MS2 run on Ta3W2Ru in P3m1 finished: density of states within about 0.2 eV of the Fermi level = 0.493 states/eV per atom